Simulation summary

At the hybrid DFT (HSE06) level, the (001) surface of Sn2GeSi2 in C2/m (11.5 Å film, hydrogen-capped) shows a calculated band gap of 0.9 eV.
According to DFT (PBEsol), Y2Au2Sn in P42/mnm has a density of states within about 0.4 eV of the Fermi level of 0.464 states/eV per atom.
According to DFT (r2SCAN), a Pt dopant on an Au site in Sr8RhAu2 in C2/m (on 1 of 6 sublattice sites) has a substitution energy of -0.3 eV.
At the BEEF-vdW level, Zr3ZnO in Cmcm (remark: doubtful: it includes the strain energy of another functional's geometry) shows an energy of formation of -1.2 eV per atom.
At the vdW-DF3-opt1 level, a neutral interstitial Li atom in Na5H4F in R-3m (40-atom supercell) shows a calculated widest gap near the Fermi level of 3.536 eV and a calculated gap between filled and empty levels of 0.000 eV.
According to WC, CaMgN12 in F222 (remark: doubtful) has a mean electron mass of 0.78 electron masses.
According to AM05, a H dopant on an O site in corundum-type gallium sesquioxide (on 1 of 24 sublattice sites) (remark: doubtful: it includes the strain energy of another functional's geometry) has a substitution energy of 5.1 eV.
According to DFT (r2SCAN), IrCu6 in P-1 has a lattice constant a of 2.574 Å, a lattice constant b of 4.454 Å, a lattice constant c of 7.659 Å, a density of 11.37 g/cm³, a mean distance to the nearest neighbour of 2.522 Å and a mean distance from Ir to its 12 nearest neighbours of 2.596 Å.
At the SCAN level, neutral antisite Be on the Ta sublattice in Be17Ta2 in R-3m (38-atom supercell) shows a density of states within about 0.4 eV of the Fermi level of 0.149 states/eV per atom.
According to AM05, Mg5Zr2Ta2 in Immm (remark: doubtful: it includes the strain energy of another functional's geometry) has an energy of formation of 0.1 eV per atom.
At the hybrid DFT (HSE06) level, In5AlP2As4 in P1 shows a calculated widest gap near the Fermi level of 1.016 eV and a calculated gap between filled and empty levels of 1.016 eV.
According to DFT (r2SCAN), a (101)-oriented Ta4CoP surface in P4/mcc (d_slab = 5.7 Å) has a surface energy of 2.7 J/m².